Within optPBE-vdW, ScTi2N (R3m) is found to have a ΔHf of -0.94 eV/atom.
Within hybrid DFT (HSE06), Ag3ZnCu2Lu6 (I4mm) is found to have a ΔHf of -0.31 eV/atom.
MoTiS2Te2 (P-6m2) was studied in r2SCAN+rVV10, where its ΔHf equals -0.73 eV/atom.
MnLiPO (Pmma) was studied in DFT (r2SCAN), where its ΔHf equals -1.34 eV/atom.
CsGeBiCl6 (P312) was studied in DFT (r2SCAN), where its ΔHf equals -1.33 eV/atom.
PtPd2Ti3Ge2Si (Amm2) was studied in SCAN (remark: doubtful: it includes the strain energy of another functional's geometry), where its ΔHf equals -0.92 eV/atom.
lithium hexafluoroplumbate (R3) was studied in DFT (LDA) (remark: doubtful: it includes the strain energy of another functional's geometry), where its ΔHf equals -2.56 eV/atom.
Within rev-vdW-DF2, PtNO2F6 (Cmmm) is found to have a ΔHf of -1.02 eV/atom.
Within DFT (r2SCAN), CuHg2GaS4 (Ama2) is found to have a ΔHf of -0.44 eV/atom.
Within mBEEF, GaZn3Au4Ba2 (P-4m2) (remark: doubtful: it includes the strain energy of another functional's geometry) is found to have a ΔHf of -0.62 eV/atom.
CdLiCl3 (C2/m) was studied in r2SCAN+rVV10 (remark: doubtful: it includes the strain energy of another functional's geometry), where its ΔHf equals -1.58 eV/atom.
InY4Te2S (I4/mmm) was studied in DFT-PBEsol, where its ΔHf equals -1.29 eV/atom.
Al6Pd2Ni2Ca (Amm2) was studied in DFT-PBEsol, where its ΔHf equals -0.64 eV/atom.
Within PET-OMat-S (machine-learned potential), Sc4CP2 (I4/mmm) is found to have a ΔHf of -0.98 eV/atom.
Within hybrid DFT (HSE06), InCdSbTe (R3m) is found to have a ΔHf of -0.39 eV/atom.
Within DFT (LDA), TiSc3O (Pm-3m) (remark: not the ground state; doubtful) is found to have a ΔHf of -1.29 eV/atom.